[r2SCAN+rVV10] amorphous SiO2 with 4.1 OH per nm², reaction O-[C3H9Si]* + AlMe2(OiPr) → O-AlMe(OiPr)* + [C3H9Si]Me (AlMe2(OiPr) = isopropoxodimethylaluminium) at a full inhibitor layer of (dimethylamino)trimethylsilane (bound by SiMe3(NMe2) + H* → SiC3H9* + C2H7N; 2.8 per nm²), 1.45 nm² cell (remark: not checked against measurements; one patch of a glass that a learned potential made; the slab has a lower form): energy of the transition state with respect to the separated reactants = 0.96 eV, activation barrier from the adsorbed state = 1.63 eV, reaction energy from the separated reactants to the adsorbed products = -1.01 eV, ΔE_rxn (separated reactants → separated products) = -0.54 eV
[ωB97M-V//r2SCAN+rVV10] a-Al2O3 with a surface OH coverage of 7.2 per nm², reaction [C4H10O3P]* + Mo(cht)(CO)3 → [C4H10O3P]Mo(cht)(CO)2* + CO (Mo(cht)(CO)3 = tricarbonyl(cycloheptatriene)molybdenum) at a full inhibitor layer of butylphosphonic acid (bound by BuPO3H2 + OH* → PC4H10O3* + H2O; 5.4 per nm²), less one molecule per cell,, A = 1.11 nm² per cell (remark: not checked against measurements; an unconfirmed saddle; one patch of a glass that a learned potential made; the reference layer relaxed to a lower form; the slab has a lower form): energy of the transition state with respect to the separated reactants = 1.24 eV, activation barrier from the adsorbed state = 2.11 eV
[optB88-vdW//r2SCAN+rVV10] clean (110) facet of W, reaction HfCl4 → HfCl3* + Cl* at a full inhibitor layer of (dimethylamino)dimethyl(octyl)silane (bound by SiMe2(nOct)(NMe2) → SiC11H26N* + CH3*; 1.3 per nm²), A = 1.48 nm² per cell (remark: not checked against measurements; from a constrained structure, not a true saddle; the top may be a constrained point on the way into the layer): energy of the transition state with respect to the separated reactants = -0.16 eV, change in transition-state energy on inhibition, inhibited minus uninhibited, most favourable site on each surface = 2.29 eV
[optB88-vdW//r2SCAN+rVV10] bare Ru(0001), reaction [CHO2]* + HfCl4 → Cl* + [CHO2]HfCl3* at a full inhibitor layer of HCOOH (bound by HCOOH → CHO2* + ½ H2; 7.6 per nm²), 1.57 nm² cell (remark: not checked against measurements; the top may be a constrained point on the way into the layer): energy of the transition state with respect to the separated reactants = -0.47 eV
[rev-vdW-DF2//r2SCAN+rVV10] TiN (100), bare, reaction [CO2]H* + RuO4 → [CO2]ORuO2(OH)* at a full inhibitor layer of HCOOH (bound by HCOOH → CHO2* + ½ H2; 5.6 per nm²), A = 1.78 nm² per cell (remark: not checked against measurements; its electronic state is in doubt): energy of the transition state with respect to the separated reactants = -0.11 eV, reaction energy from the separated reactants to the adsorbed products = -1.93 eV
[HSE06-D3(BJ)//r2SCAN+rVV10] amorphous Si3N4 film surface with NH2 and NH site densities of 4.3 and 4.3 nm⁻², respectively, reaction [C4H11N]* + MoO2Cl2 → [C4H11N]·MoO2Cl2 at a full inhibitor layer of butylamine (bound by BuNH2 → C4H11N*; 1.7 per nm²), less one molecule per cell,, A = 1.16 nm² per cell (remark: not checked against measurements; its edge-sharing tetrahedra may be unusually reactive; one patch of a glass that a learned potential made; the reference layer relaxed to a lower form; the slab has a lower form): energy of the transition state with respect to the separated reactants = 0.28 eV, activation barrier from the adsorbed state = 2.15 eV, reaction energy from the separated reactants to the adsorbed products = -0.33 eV, ΔE_rxn (separated reactants → separated products) = 0.86 eV